According to HSE, a neutral Sb$_{\mathrm{As}}$ center (next to 3 Ga and 1 In) in InGa$_3$As$_2$Sb$_2$ (P3m1) (+1.6% biaxial strain in the (0001) plane, 32-atom supercell) has a theoretical E$_{gap}$ (HOMO-LUMO) of 0.000 eV.
According to GGA-PBE, the (100) surface of HfNb2C3 (C2/m) (4.8 Å film) has a theoretical E$_g$ of 0.00 eV.
At the revPBE+D3(BJ) level, P substituting for C in lonsdaleite (C) (P63/mmc) (1 in 48) (remark: doubtful: it includes the strain energy of another functional's geometry) shows a substitution energy E$_{sub}$ of 6.12 eV.
At the GGA-PBEsol level, a two-dimensional (2D) nanosheet of In$_3$Ga$_5$Se$_8$ (remark: doubtful) shows a hole effective mass (harmonic mean over directions) of 3.493 m0.